Computed values

[transition-state theory on optB88-vdW//r2SCAN+rVV10] monoclinic ZrO2(-111), hydroxylated (4.5 bridging OH per nm²), tetrakis(dimethylamido)hafnium adsorbed on a full inhibitor layer of acetic acid (bound by AcOH + OH* → C2H3O2* + H2O; 4.5 per nm²), less one molecule per cell,, in-plane cell area 1.33 nm², pressure of the gas 10 Pa (remark: not checked against measurements; with estimated vibrations): log10(θ) at adsorption-desorption equilibrium for the intact molecule, 250 °C, reactions ignored = -10.0
[transition-state theory on ωB97M-V//r2SCAN+rVV10] AlN(0001) with every outermost Al atom capped, 75% by NH2 and 25% by NH3, MoO2Br2 adsorbed, in-plane cell area 1.00 nm², pressure of the gas 10 Pa (remark: not checked against measurements; includes a surface proton's move; the polar slab has an unscreened field): log10(θ) at adsorption-desorption equilibrium for the intact molecule, 250 °C, reactions ignored = -9.6
[transition-state theory on rev-vdW-DF2//r2SCAN+rVV10] a-Al2O3 (7.2 OH/nm²), tetrakis(dimethylamido)hafnium adsorbed on a full inhibitor layer of acetylacetone (enol) (bound by Hacac + OH* → C5H7O2* + H2O; 3.6 per nm²), in-plane cell area 1.11 nm², pressure of the gas 10 Pa (remark: not checked against measurements; one patch of a glass that a learned potential made; the slab has a lower form; with estimated vibrations): log10(θ) at adsorption-desorption equilibrium for the intact molecule, 250 °C, reactions ignored = -13.8
[transition-state theory on rev-vdW-DF2//r2SCAN+rVV10] a-SiO2 (4.1 OH/nm²), HfCl4 adsorbed on a full inhibitor layer of dichlorodimethylsilane (bound by SiMe2Cl2 + H* → SiC2H6Cl* + HCl; 2.8 per nm²), less one molecule per cell,, in-plane cell area 1.45 nm², pressure of the gas 10 Pa (remark: not checked against measurements; one patch of a glass that a learned potential made; the slab has a lower form; with estimated vibrations): log10(θ) at adsorption-desorption equilibrium for the intact molecule, 250 °C, reactions ignored = -7.1
[transition-state theory on rev-vdW-DF2//r2SCAN+rVV10] bare Ru(0001) surface, (cyclopentadienyl)tris(dimethylamido)hafnium adsorbed on a full inhibitor layer of butanethiol (bound by BuSH → C4H9S* + ½ H2; 5.7 per nm²), less one molecule per cell,, in-plane cell area 1.57 nm², pressure of the gas 10 Pa (remark: not checked against measurements; with estimated vibrations): log10(θ) at adsorption-desorption equilibrium for the intact molecule, 250 °C, reactions ignored = -10.3
[transition-state theory on rev-vdW-DF2//r2SCAN+rVV10] bare Mo(110) surface, 1,3-diisopropylimidazol-2-ylidene adsorbed, in-plane cell area 1.12 nm², pressure of the gas 10 Pa (remark: this method missed its lab check on desorption): log10(θ) at adsorption-desorption equilibrium for the intact molecule, 250 °C, reactions ignored = 0.0
[transition-state theory on r2SCAN+rVV10] a-Si3N4 slab terminated by NH2 (4.3 nm⁻²) and NH (4.3 nm⁻²), octylphosphonic acid adsorbed, in-plane cell area 2.33 nm², pressure of the gas 10 Pa (remark: not checked against measurements; one patch of a glass that a learned potential made; the slab has a lower form): log10(θ) at adsorption-desorption equilibrium for the intact molecule, 250 °C, reactions ignored = -0.2
[transition-state theory on r2SCAN+rVV10] TiN (100), bare, tricarbonyl(trimethylenemethane)ruthenium adsorbed on a full inhibitor layer of trichloro(propyl)silane (bound by Si(nPr)Cl3 → SiC3H7Cl2* + Cl*; 1.7 per nm²), in-plane cell area 1.78 nm², pressure of the gas 10 Pa (remark: not checked against measurements; with estimated vibrations): log10(θ) at adsorption-desorption equilibrium for the intact molecule, 250 °C, reactions ignored = -4.0
[transition-state theory on rev-vdW-DF2//r2SCAN+rVV10] hydrogen-terminated silicon (110) surface with one H atom on each topmost Si, SiHCl3 adsorbed, in-plane cell area 1.25 nm², pressure of the gas 10 Pa (remark: not checked against measurements): log10(θ) at adsorption-desorption equilibrium for the intact molecule, 250 °C, reactions ignored = -9.8
[transition-state theory on HSE06-D3(BJ)//r2SCAN+rVV10] amorphous HfO2 (6.7 OH nm⁻²) with co-adsorbed MoOCl3 and Cl from MoOCl4 dissociation, H2 adsorbed, in-plane cell area 1.19 nm², pressure of the gas 10 Pa (remark: not checked against measurements; one patch of a glass that a learned potential made; the precursor's own reaction is doubtful; the reference surface relaxed to a lower form): log10(θ) at adsorption-desorption equilibrium for the intact molecule, 250 °C, reactions ignored = -6.5
[transition-state theory on optB88-vdW//r2SCAN+rVV10] amorphous TiO2 with 4.1 OH per nm², tetrakis(dimethylamido)hafnium adsorbed on a full inhibitor layer of ethanol (bound by EtOH + OH* → C2H5O* + H2O; 4.1 per nm²), 1.46 nm² cell, gas at 10 Pa (remark: not checked against measurements; one patch of a glass that a learned potential made; with estimated vibrations): log10(θ) at adsorption-desorption equilibrium for the intact molecule, 250 °C, reactions ignored = -2.2
[transition-state theory on r2SCAN+rVV10] bare W(110) surface, (cyclopentadienyl)tris(dimethylamido)hafnium adsorbed on a full inhibitor layer of trichloro(propyl)silane (bound by Si(nPr)Cl3 → SiC3H7* + 3 Cl*; 1.3 per nm²), less one molecule per cell,, in-plane cell area 1.48 nm², pressure of the gas 10 Pa (remark: not checked against measurements; the inhibitors move aside, over an unknown barrier; with estimated vibrations): log10(θ) at adsorption-desorption equilibrium for the intact molecule, 250 °C, reactions ignored = 0.0